Crystal, System, Functional, Remark, Result
"(OH + H)/Ge(100)-(2×1) (one pair on each dimer, every OH on the same side of the row)", "etch step (*Ge)2(*GeH)Ge(OH) + HBr(g) → (*Ge)2(*GeH)GeBr + H2O(g) (HBr replacing OH), at the Ge that starts bonded to O at 1.80, Ge at 2.44, Ge at 2.45 and Ge at 2.52 Å, whose 1.80 Å bond breaks, 1.28 nm² cell", HSE06-D3(BJ)//r²SCAN+rVV10, not checked against measurements; a proton is already shared or passed in the adsorbed state, binding energy of the reactant to the surface (negative if bound) -0.99 eV
α-cristobalite SiO₂(101) surface with 4.9 single silanol groups/nm², "reaction O-AlMeCl* + H → O-AlMe* + HCl (ligand's removal by a hydrogen atom; following O-H* + AlMe2Cl → O-AlMeCl* + CH4; the grafted Al is bonded to one O and one OH of the surface), 1.63 nm² cell", rev-vdW-DF2//r²SCAN+rVV10, not checked against measurements; no other adsorption site was searched, initial-state adsorption energy ΔE_ads (negative if energetically favourable) -0.08 eV
bare GaAs(110), "reaction Ti(NMe2)4 → Ti(NMe2)3* + NMe2* (dissociative adsorption), 1.35 nm² cell", RPBE//r²SCAN+rVV10, not checked against measurements, binding energy before reaction (negative if bound) 1.26 eV; energy of the product relative to the separated reactants 1.30 eV
"Si(100)-(2×1), with one H on each dimer atom", "etch step (*Si)2SiBr2 + Br2(g) → (*Si)SiBr3 + *SiBr (Br2 breaking the Si-Si back bond; once the site has reacted with 1 HBr), 1.18 nm² cell", r²SCAN+rVV10, not checked against measurements, binding energy of the reactant to the surface (negative if bound) -0.39 eV; E(product) − E(separated reactants) -1.12 eV; reaction energy ΔE at the best site identified (product minus isolated reactants) -1.39 eV
Si₀.₅Ge₀.₅(100)-(2×1) slab with every dimer atom bonded to a single Cl, "etch step (*Si)SiCl3 + Cl(g) → *Si• + SiCl4(g) (Cl• breaking the last Si-Si back bond; once the site has reacted with 2 Cl2), at a site where one Si atom starts bonded to Cl at 2.05, Cl at 2.06, Cl at 2.06, Si at 2.46 Å, 1.22 nm² cell", rev-vdW-DF2//r²SCAN+rVV10, not checked against measurements; includes the strain of a crowded layer; one random arrangement of the alloy; without the halogen atom's spin-orbit coupling, "initial-state adsorption energy E_ads (negative values indicate binding) -0.50 eV; net reaction energy including product desorption, relative to the separated reactants -3.80 eV; energy of reaction from the isolated reactants to the adsorbed products, without desorption -4.10 eV"
bare TiO₂ anatase (001), "etch step CH3Cl(g) → CH3 (on 1 O) + Cl (on 1 Ti), with the surface's Ti-O parted (CH3Cl breaking its C-Cl bond), 1.28 nm² cell", rev-vdW-DF2//r²SCAN+rVV10, "not checked against measurements; the surface is metastable, as it has a lower form", initial-state adsorption energy E_ads (negative values indicate binding) -0.51 eV; E(product) − E(separated reactants) -1.27 eV
clean (110)-oriented InSb surface, "reaction Zn(CH3)2(g) → ZnCH3* + CH3* (dissociative adsorption; ZnCH3 goes to the Sb atom and CH3 to the In atom) at two bonded surface atoms (bare In and bare Sb), 1.80 nm² cell", ωB97M-V//r²SCAN+rVV10, not checked against measurements, binding energy before reaction (negative if bound) -0.79 eV; energy of the product relative to the separated reactants -0.99 eV
"InN (000-1) surface, 2×2, In adatoms, otherwise adsorbate-free", "reaction GaCl3(g) → GaCl2* + Cl* (dissociative adsorption; GaCl2 goes to the In adatom and Cl to the N rest atom) at an adatom and the nearest rest atom (bare In and bare N), 1.30 nm² cell", HSE06-D3(BJ)//r²SCAN+rVV10, not checked against measurements, binding energy before reaction (negative if bound) -4.70 eV; energy of the product relative to the separated reactants -1.42 eV
monoclinic HfO₂(-111) with hydroxyl coverages of 2.3 OH/nm² (terminal) and 2.3 OH/nm² (bridging), "reaction O-H* + Cu(hfac)(vtms) → O-Cu(vtms)* + Hhfac (first ligand exchange; vtms = vinyltrimethylsilane), 1.31 nm² cell", RPBE//r²SCAN+rVV10, not checked against measurements; a bond of the adsorbed molecule has already changed; other bonds change too, binding energy before reaction (negative if bound) 1.18 eV
otherwise H-covered 3C-SiC(001)-2×1, "reaction C2H4(g) → C2H4* (addition to dangling bonds; one C atom bonds to each site) at the two atoms of one dimer (bare Si and bare Si), 1.52 nm² cell", HSE06-D3(BJ)//r²SCAN+rVV10, not checked against measurements; its electronic state is in doubt; one of the step's bonds has already formed, binding energy before reaction (negative if bound) -1.21 eV
"(2×1)-reconstructed diamond(100), dimer atoms each terminated by one H", "etch step (*C)2(*CH)CH + HCl(g) → (*C)2(*CH)CCl + H2(g) (HCl replacing H), 1.01 nm² cell", HSE06-D3(BJ)//r²SCAN+rVV10 with a ωB97M-V cluster correction, not checked against measurements, binding energy of the reactant to the surface (negative if bound) -0.14 eV; energy of the separated products relative to the separated reactants 0.62 eV; ΔE_rxn from isolated reactants to adsorbed products (before desorption) 0.57 eV; desorption energy of the gas-phase product 0.05 eV
"clean ZnO(10-10) surface (wurtzite, B4)", "reaction InMe3 → InMe2* + Me* (dissociative adsorption), 1.34 nm² cell", HSE06-D3(BJ)//r²SCAN+rVV10, not checked against measurements, binding energy before reaction (negative if bound) -1.94 eV; energy of the product relative to the separated reactants -1.94 eV
"hydroxylated rutile SnO2(110), with 4.7 terminal OH and 4.7 bridging OH per nm²", "etch step *Sn + *OH + HBr(g) → *Sn-Br + H2O(g) (HBr turning OH into H2O), 1.29 nm² cell", r²SCAN+rVV10, not checked against measurements; sensitive to the slab's thickness, binding energy of the reactant to the surface (negative if bound) -0.32 eV; energy of the separated products relative to the separated reactants -0.49 eV; ΔE_rxn from isolated reactants to adsorbed products (before desorption) -0.93 eV; desorption energy of the gas-phase product 0.43 eV
α-AlF₃(01-12) with a single AlF₃ ad-unit, "ligand transfer F* + B(CH3)3 → CH3* + BF(CH3)2, which hands CH3 to the added Al atom (originally bonded to 5 F), 1.92 nm² cell", r²SCAN+rVV10, not checked against measurements, "initial-state adsorption energy E_ads (negative values indicate binding) -0.73 eV; energy of reaction from the isolated reactants to the adsorbed products, without desorption -0.04 eV; reaction energy from the separated reactants to the separated products, in the surface's lowest form found 0.22 eV"
adsorbate-free Ag(111), "etch step CF4(g) → CF3 (on 1 Ag) + F (on 3 Ag) (CF4 breaking its C-F bond), 1.15 nm² cell", rev-vdW-DF2//r²SCAN+rVV10, not checked against measurements, initial-state adsorption energy E_ads (negative values indicate binding) -0.12 eV; E(product) − E(separated reactants) 0.73 eV
β-Si3N4(0001) with 6.0 NH2 and 6.0 NH per nm², "reaction N-SiCl3* + NH2 → N-SiCl2(NH2)* + Cl (ligand's substitution by a radical; following N-H* + SiCl4 → N-SiCl3* + HCl; the grafted Si is bonded to one NH of the surface), 1.50 nm² cell", HSE06-D3(BJ)//r²SCAN+rVV10, not checked against measurements; its electronic state is in doubt; the surface has already gained unpaired spins, binding energy before reaction (negative if bound) -0.32 eV
amorphous form of AlOF, "ligand transfer F* + NbCl5 → Cl* + NbFCl4, which hands Cl to a top Al atom (originally bonded to 4 F and 2 O), 1.39 nm² cell", RPBE//r²SCAN+rVV10, not checked against measurements; one site of one small amorphous model; the starting site has a lower form, "initial-state adsorption energy E_ads (negative values indicate binding) -0.36 eV; net reaction energy including product desorption, relative to the separated reactants 0.17 eV; energy of reaction from the isolated reactants to the adsorbed products, without desorption 1.13 eV; product desorption energy -0.96 eV"
(111) surface of CaF₂, "ligand transfer F* + HCl → Cl* + HF, which hands Cl to a top Ca atom (originally bonded to 7 F), 1.52 nm² cell", r²SCAN+rVV10, not checked against measurements, "initial-state adsorption energy E_ads (negative values indicate binding) -0.45 eV; net reaction energy including product desorption, relative to the separated reactants -0.19 eV; energy of reaction from the isolated reactants to the adsorbed products, without desorption -0.65 eV; product desorption energy 0.46 eV"
ScF3(100) at its sixfold site, "ligand transfer F* + BCl3 → Cl* + BFCl2, which hands Cl to a top Sc atom (originally bonded to 6 F), 1.62 nm² cell", HSE06-D3(BJ)//r²SCAN+rVV10, not checked against measurements, "initial-state adsorption energy E_ads (negative values indicate binding) -1.17 eV; net reaction energy including product desorption, relative to the separated reactants -0.50 eV; energy of reaction from the isolated reactants to the adsorbed products, without desorption -1.79 eV; product desorption energy 1.29 eV"
bare a-Al₂O₃, "ligand transfer O* + MoF6 → O-MoF5* + F*, which hands F to a top Al atom (originally bonded to 3 O), 1.11 nm² cell", rev-vdW-DF2//r²SCAN+rVV10, not checked against measurements; a ligand has nearly transferred in the adsorbed state; one patch of a glass that a learned potential made, initial-state adsorption energy E_ads (negative values indicate binding) -2.16 eV
H-passivated GaN(000-1), "reaction SiH2(g) + H* → SiH3* (insertion in a surface bond) at a surface N atom, H on three top atoms in four, 1.05 nm² cell", RPBE//r²SCAN+rVV10, not checked against measurements; a structure isn't fully relaxed, binding energy before reaction (negative if bound) -2.00 eV; energy of the product relative to the separated reactants -2.41 eV
(0001) surface of LaF₃, "ligand transfer F* + BCl3 → Cl* + BFCl2, which hands Cl to a top La atom (originally bonded to 9 F; already with 2 Cl in place of as many F), 1.33 nm² cell", RPBE//r²SCAN+rVV10, not checked against measurements; other bonds change too, "initial-state adsorption energy E_ads (negative values indicate binding) -0.04 eV; net reaction energy including product desorption, relative to the separated reactants -0.43 eV; energy of reaction from the isolated reactants to the adsorbed products, without desorption -0.27 eV; product desorption energy -0.17 eV"